Computed values

We ran PBEsol ΔSCF on r2SCAN geometries on the Mg–Sn complex (Mg_In–Sn_In) in bixbyite In2O3 (charge 0, on the In site with 6 O at 2.13 to 2.23 Å and the In site with 6 O at 2.18 Å, atom: Sn with 6 O at 2.06 to 2.11 Å, part of the defect) (remark: such values missed their lab check, which had only other elements) and found that its Sn 3d core-level shift with respect to Sn_In in the +1 charge state is -0.43 eV.
When the Sn–Ta complex (Sn_Hf–Ta_Hf) in m-HfO2 (charge +1, atom: Sn with 7 O at 2.02 to 2.51 Å, part of the defect) is calculated with r2SCAN ΔSCF (remark: such values missed their lab check, which had only other elements), the Sn 3d core-level shift with respect to Sn_Hf in the 0 charge state is 0.20 eV, the initial-state component of the Sn 3d XPS chemical shift, referenced to tin substituting for hafnium in the 0 charge state is 0.19 eV and the final-state relaxation contribution to the Sn 3d BE shift (reference: Sn on the Hf sublattice at charge 0) is 0.01 eV.